Simulation summary

| Formula | System | Theory | Remark | Hf 4f7/2 core-level binding energy (CLBE, from the surface's pre-adsorption vacuum level, aligned to one measured peak) [eV] |
|---|---|---|---|---|
| hydroxylated ($\bar{1}$11) face of monoclinic-phase HfO$_{2}$ bearing 2.3 terminal and 2.3 bridging OH groups per square nanometer | surface Hf atom (bonded to 6 O, and to O of the adsorbate; 1.8 Å below the adsorbate-free surface's top heavy atom) beside intact adsorbed COS, adsorption density 0.76 nm⁻² | r²SCAN ΔSCF on r²SCAN+rVV10 geometries | its lab check passed, but had no case like this; its calibration, in a metal, may not carry over; at best metastable, as a reacted form is lower; less sure for a transition metal in a compound | 21.60 |